When Sc₄Cu₂Ga₅ (P2/m) is calculated with DFT (r2SCAN), the (ρλ)_max (worst transport axis) is 18.1 ×10⁻¹⁶ Ω m².

When Ti₆RuTe₂ (P6̄2m) is calculated with DFT (r2SCAN), the (ρλ)_max (worst transport axis) is 36.9 ×10⁻¹⁶ Ω m².

We ran DFT (r2SCAN) on Ba₂In₃Ga₅ (P4̄m2) and found that its (ρλ)_max (worst transport axis) is 49.2 ×10⁻¹⁶ Ω m².

When YCu₂Al₉ (I4₁/amd) is calculated with DFT (r2SCAN), the (ρλ)_max (worst transport axis) is 17.9 ×10⁻¹⁶ Ω m².

We ran DFT (r2SCAN) on BaCu₃Zn (P2₁/m) and found that its (ρλ)_max (worst transport axis) is 43.5 ×10⁻¹⁶ Ω m².

When Ca₂CuGe (P2₁/m) is calculated with DFT (r2SCAN), the (ρλ)_max (worst transport axis) is 61.9 ×10⁻¹⁶ Ω m² and the spin polarisation of the current is -14 %.

We ran DFT (r2SCAN) on LaAuSn2 (Immm) and found that its (ρλ)_max (worst transport axis) is 38.7 ×10⁻¹⁶ Ω m².

We ran DFT (r2SCAN) on Li₂Au (Pnma) and found that its (ρλ)_max (worst transport axis) is 18.1 ×10⁻¹⁶ Ω m².

When HfZrTiNi₄As₄ (Pm) is calculated with DFT (r2SCAN), the (ρλ)_max (worst transport axis) is 124 ×10⁻¹⁶ Ω m².

When LaNi9Ge4 (I4/mcm) is calculated with DFT (r2SCAN), the (ρλ)_max (worst transport axis) is 17.7 ×10⁻¹⁶ Ω m².

When TmRhAl (Pnma) is calculated with DFT (r2SCAN), the (ρλ)_max (worst transport axis) is 50.5 ×10⁻¹⁶ Ω m².

When Ba₂Pd₃Zn₅ (Ibam) is calculated with DFT (r2SCAN), the (ρλ)_max (worst transport axis) is 22.8 ×10⁻¹⁶ Ω m².